Calculated properties

GGA-PBEsol predicts that the (110) LaScPd2 surface (P4/mmm) (4.8 Å thick film) has a work function of 2.90 eV.

GGA-PBEsol predicts that the (001) TaRh2 surface (Pnma) (8.2 Å thick film) has a work function of 4.16 eV.

r2SCAN meta-GGA gives a (110)-cut slab of PtAu3 (approximately 8 Å thick, {100} in cubic notation, with iron replacing the outermost gold) a work function of 4.53 eV.

r2SCAN+rVV10 predicts that the (001) FeAl surface (Imma) (12.2 Å thick film) has a work function of 4.50 eV.

r2SCAN meta-GGA predicts that I_S (site 1 of 2) in a sheet of Pt3TeS4Se (on 1 of 16 sublattice sites) (remark: doubtful) has a work function of 4.30 eV.

vdW-DF3-opt2 predicts that the (010) Sc2HfPd3Ge3 surface (Amm2) (11.6 Å thick film) has a work function of 3.79 eV.

GGA-PBEsol gives the (010) Mo3GeSi5 surface (Imm2) (14.4 Å thick film) a work function of 4.81 eV.

DFT-LDA predicts that the (10-11) surface of NiCu2 (P-3m1) (10.2 Å film) has a work function of 5.34 eV.

HSE06 hybrid DFT gives the (100) MoCoNi2 surface (I4/mmm) (8.7 Å thick film) a work function of 4.56 eV.

DFT-LDA predicts that the (100) surface of Au3Cu (I4/mmm) (5.9 Å film) has a work function of 5.08 eV.

r2SCAN meta-GGA predicts that the (10-10) surface of NiCu2Zn3 (P-3m1) (7.1 Å film) has a work function of 4.61 eV.

r2SCAN meta-GGA predicts that the (110) La5Ag3 surface (P4/mmm) (5.3 Å thick film) has a work function of 2.79 eV.